First-principles data

At the PBEsol+D3(BJ) level, vacancy-ordered double perovskite Cs2SnCl6 (Fm-3m) shows a bulk modulus of 16 GPa.
At the DFT-LDA level, TiMoN2 (P4/mmm) shows a bulk modulus of 351 GPa.